Calculated properties

H-capped 4H-SiC(000$\bar{1}$) with 12.2 H per nm² swapped for Cl (one H on every top C before exchange), removal of one surface atom as SiCl4(g), 0.98 nm² cell
functional: rev-vdW-DF2//r²SCAN+rVV10
remark: not checked against measurements; a rebuilt layer, which a real surface needn't reach; an upper bound; on the hexagonally stacked one of this polytype's two terraces
lowest removal energy found among the sites, with any ligands supplied by the surface: 5.60 eV

diamond(100)-(2×1), with one H on each dimer atom, after adsorbing 1.0 O per nm², removal of one surface atom as CO(g), 1.01 nm² cell
functional: r²SCAN+rVV10
remark: not checked against measurements; a rebuilt layer, which a real surface needn't reach; an upper bound
lowest removal energy found among the sites, with any ligands supplied by the surface: 4.24 eV